Simulation summary

With DFT (r2SCAN), we obtain for Ca2Ge7O16 (P-4b2) a field gradient Vzz (Ca) of -4.67 ×10²¹ V/m², a field gradient's asymmetry (Ca) of 0.50, a quadrupole coupling size (Ca) of 4.61 MHz and a highest NQR line (Ca) of 0.962 MHz.